Computed values

Task: estimate the r²SCAN result for Hf2NbSi2 (P4/mbm).
Answer: reflectance (450 nm) 45 %, reflectance (550 nm) 47 %, reflectance (633 nm) 49 % and reflectance (650 nm) 49 %

Q: What does r2SCAN+rVV10 give for Gd(SH)<sub>2</sub>Cl (P2<sub>1</sub>/m, no. 11)?
A: The energy of formation is -1.36 eV/atom.

Q: What does r²SCAN give for ZrV<sub>5</sub>Mo<sub>6</sub> (Immm, no. 71)?
A: The nearest neighbours (V–Mo) is 2.58 Å and the nearest neighbours (Zr–Mo) is 2.73 Å.

Task: estimate the r²SCAN result for BaIn<sub>2</sub>Ga<sub>2</sub> (I4/mmm, no. 139).
Answer: field gradient Vzz (Ba) 2.38 ×10²¹ V/m², field gradient's asymmetry (Ba) 0.00, quadrupole coupling size (Ba) 13.6 MHz, highest NQR line (Ba) 6.79 MHz, field gradient Vzz (Ga) -5.37 ×10²¹ V/m² and field gradient's asymmetry (Ga) 0.00

Q: What does HSE06 give for ThRhH4 (P21/m)?
A: The theoretical band gap is 0.00 eV.

Task: estimate the r²SCAN result for BaSr8In2 (C2/m).
Answer: elastic constant (C11) 17.1 GPa, elastic constant (C12) 13.2 GPa, elastic constant (C13) 8.1 GPa, elastic constant (C22) 24.8 GPa, elastic constant (C23) 12.2 GPa and elastic constant (C33) 24.7 GPa

Q: What does r2SCAN+rVV10 shifted to the HSE06 gap give for NaNdGa4Se8 (Fddd)?
A: The refractive index at long wavelengths is 2.55, the electronic permittivity is 6.51, the refractive index at 589 nm is 2.73, the birefringence at long wavelengths is 0.192, the birefringence at 589 nm is 0.244 and the onset of direct absorption at 1 per μm is 2.91 eV.

Task: estimate the r2SCAN+U result for CoFeV4O12 (P1).
Answer: theoretical band gap 1.25 eV